Calculated properties

Compound & System & Method & Remark & (+1/-1) transition level below the conduction band [eV] \\
\hline
substitutional N on the O site in amorphous Ga-Zn-O (Ga:Zn = 1:1) & at an O site originally bonded to Ga at 1.85 Å, Ga at 1.89 Å, Zn at 1.97 Å & hybrid DFT (HSE06) & a learned potential made the glass; not checked against measurements, and a related check on crystals missed; the RPA puts such levels lower in energy; one site in one model; includes a lasting rearrangement of the glass & 1.66 \\